Task: estimate the r2SCAN+rVV10 result for the band of the Si-O stretch of O bonded to Hf and Si (mixed with the Hf-O stretch of O bonded to Hf and Si; one mode per cell) at the reacting site after the step O-Hf(OMe)3* + H2O → O-Hf(OH)(OMe)2* + MeOH (earlier: Hf(OMe)4 monomer binds at O-H and loses OMe as MeOH) on (101) surface of α-cristobalite SiO2 with 4.9 Q³ silanols/nm² (cell covering 1.6 square nanometres) (remark: the product may have lower forms).
Answer: mean length of the stretching bonds 1.604 Å, Cartesian force constant between the bond's two atoms (along the bond) 27.2 eV/Å² and share of the named motion in the band 55 %